Simulation summary

crystal	system	functional	remark	result
Si(100)-(2×1):H with one H on each dimer atom	etch step F2(g) → F (on a further Si and a further Si) + F (on the site's own Si), with the surface's Si-Si parted (the first reaction of F2 near the Si-Ge dimer bond of (*Ge)2(*GeH)SiH; Ge in place of three of the site's Si neighbours), 1.18 nm² surface cell	r2SCAN+rVV10	-	zero-point correction to the reaction energy (from the separated reactants to the product) 0.05 eV
H-covered Si0.5Ge0.5(100) surface (2×1, 1 H on each dimer atom)	etch step (*Si)Ge(OH)3 + H2O(g) → *SiH + Ge(OH)4(g) (H2O breaking the last Ge-Si back bond; once the site has reacted with 2 H2O), initial coordination shell of the reacting Ge: 3 O at 1.78, 1.79 and 1.80 Å plus 1 Si at 2.39 Å, scissile bond 2.39 Å, supercell area 1.22 nm²	r2SCAN+rVV10	may include the relief of strain in an etched pit; one random arrangement of the alloy	zero-point correction to the reaction energy (from the separated reactants to the separated products) -0.02 eV